{"formula": "La3Ga2", "sg": "I4/mmm", "xc": "MS0", "electronic density of states near the Fermi level (within about 0.2 eV) [states/eV per atom]": 1.023}